Simulation summary

* substitutional nitrogen impurity (N_O) in an amorphous oxide of In and Ga in the atomic ratio 2:1, O site originally coordinated by Ga (1.90 Å) and two In (2.03, 2.18 Å), EF at the CBM, referenced to ½N2 and ½O2: hybrid DFT (HSE06) (remark: a learned potential made the glass; not checked against measurements, and a related check on crystals missed; a single hole may be bound too weakly; one site in one model) energy required to form the defect in charge state 0 4.73 eV
* molybdenum in Im-3m, #229, randomly distributed N interstitials, 3.0 defects per 100 lattice sites: DFT-PBEsol N(EF) 0.64 states/(eV atom)
* alpha-quartz silica, sulfur at the oxygen position, charge +1, spin 1/2, about C1 symmetry, nucleus: Si with 3 O at 1.58 to 1.59 Å and 1 S at 2.17 Å, 2.17 Å from the atom with the most spin, mean of 2 alike: DD-PBE0 on HSE06 geometries atomic spin population (Voronoi partitioning) -0.003 electrons
* amorphous In-Ga-Zn-O (In:Ga:Zn = 5:1:6), In atom (bonded to 6 O; 3.30 Å from the defect) at interstitial H (charge -1; as H on metal; nearest metals Zn at 1.9 Å, In at 2.0 Å, In at 2.2 Å, Zn at 3.2 Å and Ga at 3.3 Å): HSE06 on r²SCAN geometries (remark: such values missed their lab check, which had only other elements; a learned potential made the glass; usually not the lowest form at this charge) quadrupole coupling constant C_Q of ¹¹⁵In 200 MHz
* aqueous [Ge(C2H4NO2)(OH)3] complex, trigonal bipyramidal, singlet, ligand bound by 1 O on N and 1 carbonyl O, protonated at amide N; ligand, in any protonation state: acetohydroxamate: B3LYP-D4/C-PCM with no outer waters highest normal-mode frequency (harmonic) 3801 cm⁻¹
* fluorinated monoclinic HfO2(-111), with 18.3 F per nm², C atom (bonded to 2 H, C and S) of intact adsorbed EtSH, coverage 0.76 per nm²: PBEsol ΔSCF on r²SCAN+rVV10 geometries (remark: not checked against measurements; the surface is metastable, as it has a lower form; a bond of the surface opens) core-level C 1s binding-energy shift (relative to C bonded to 2 H, C and S in gaseous EtSH) -0.09 eV
* the gas-phase dissociative electron attachment e⁻ + iPrNH2 → CH3CH(CH2)NH2⁻ + H, parent molecule: isopropylamine: B2GP-PLYP-D3(BJ)//ωB97X-D3(BJ) (remark: not checked against measurements) minimum energy thermochemically required for the reaction at 0 K 4.03 eV
* Al3YN4 in Cm, #8, boron at the nitrogen position, ordered alloy structure, 2a position with a local environment of 2 Al and 2 Y, site–neighbour distances averaging 1.99 Å: hybrid DFT (HSE06) dNN(B–N) at q = +5 1.50 Å, boron displacement from the lattice site in the +5 charge state 2.85 Å, dNN(B–N) at q = +4 1.51 Å, boron displacement from the lattice site in the +4 charge state 2.75 Å, dNN(B–N) at q = +2 1.30 Å, boron displacement from the lattice site in the +2 charge state 2.36 Å